| Compound | System | Functional | Remark | (+3/+2) charge transition level above the VBM of β-Ga₂O₃ [eV] |
|---|---|---|---|---|
| an O vacancy with added S near the interface of amorphous Al2O3 on β-Ga2O3(-201) | 1.1 Å into the amorphous Al2O3 from interface 1 | TASK | one site in one model; one charge is only metastable; the glass itself may hold the carrier; includes a wider rearrangement of the stack; the same calculation in HSE06 missed its lab check | 0.14 |